Calculated properties

B1 Nb2 (Cmcm) / B3LYP / D_calc 7.85 g/cm^3
As1 Ca3 Cl3 (Pm-3m) / r2SCAN+rVV10 / enthalpy of formation -2.36 eV atom⁻¹